{"formula": "Th3OsSe2", "sg": "C2/m, No. 12", "xc": "DFT-HSE06", "calculated bandgap [eV]": 0.00}
{"formula": "Ga2AlN3", "sg": "Cmc2_1, No. 36", "case": "temperature: 300, grain: 20", "xc": "DFT-r2SCAN", "c-axis phonon thermal conductivity κph at room temperature (Boltzmann transport equation, r²SCAN meta-GGA) [W/(m·K)]": 123.78}